{"compound": "Sr2Pt2Sn intermetallic", "space_group": "C2/c", "method": "DFT-r2SCAN", "density [g/cm³]": 9.06, "energy above competing phases [meV/atom]": -34, "cohesive energy [eV/atom]": 4.60, "states at Fermi level [per eV per atom]": 0.52}
{"compound": "Ti2CoNi", "space_group": "P4/mmm", "method": "DFT-r2SCAN", "magnetic moment [μB per atom]": 0.00}